Calculated properties

crystal, space group, case, functional, remark, result
Pd6CuAl2, "Fmmm, #69", -, LDA, -, density of states within about 0.2 eV of the Fermi level 0.344 states/eV per atom
Hf3Pt2PdZnIn2, -, "slab cut parallel to the (010) plane, ~13 Å slab cut parallel to the {10-10} planes of the hexagonal parent structure", r2SCAN, -, density of states within about 0.2 eV of the Fermi level 0.609 states/eV per atom
Ba3Ag2Zn4, C2/m, "(001) surface, 8.9 Å film", BEEF-vdW, -, density of states within about 0.2 eV of the Fermi level 0.741 states/eV per atom
Y2RuCo, "Fm-3m, #225", "(110) surface plane, 11.8 Å thick layer", r2SCAN, -, density of states within about 0.2 eV of the Fermi level 0.637 states/eV per atom; spin polarisation near the Fermi level -25.85 %; largest spin moment on one atom 1.701 μB
ZrCd, "P4/nmm, #129", "(101) surface plane, 8.7 Å thick layer", r²SCAN+SOC, -, density of states within about 0.2 eV of the Fermi level 0.943 states/eV per atom
HfCoAl2, -, "(001) film, about 13 Å thick (on the ordered crystal's own axes), with In for the outermost Al", r2SCAN, -, density of states within about 0.2 eV of the Fermi level 0.407 states/eV per atom
AuCrTe2, "R-3m, #166", "(10-10) surface plane, 3.4 Å thick layer", r2SCAN, -, density of states within about 0.2 eV of the Fermi level 0.462 states/eV per atom; spin polarisation near the Fermi level 64.28 %; largest spin moment on one atom 3.675 μB
BaMgAg, -, "slab cut parallel to the (001) plane, thickness: approx. 9 Å, indexing: ordered cell, substitution: Sr for outermost Ba", HSE06, doubtful, density of states within about 0.2 eV of the Fermi level 0.540 states/eV per atom